With r2SCAN+rVV10, we obtain for a platinum silicide (100)/strontium oxide (100) stack a shortest interfacial contact distance of 1.68 Å and a potential step due to the interface dipole of 4.20 eV. Calculations on a titanium trialuminide (112)/gadolinium aluminate (001) stack with r2SCAN+rVV10 yield a shortest interfacial contact distance of 1.85 Å and a potential step due to the interface dipole of 1.01 eV.